We ran r²SCAN on an O atom (bonded to 1 In, 1 Ga and 2 Zn; 2.24 Å from the defect) at an O vacancy (charge 0; the missing O was bonded to 2 Ga and 1 Zn; nearest metals Ga at 1.7 Å, Ga at 1.8 Å, Zn at 1.9 Å, Zn at 2.9 Å and Zn at 3.6 Å) in underdense amorphous InGaZnO₄ of density 5.24 g/cm³ (remark: such values missed their lab check; a learned potential made the glass) and found that its quadrupole coupling C_Q of ¹⁷O is -3.11 MHz and its field-gradient asymmetry η is 0.17.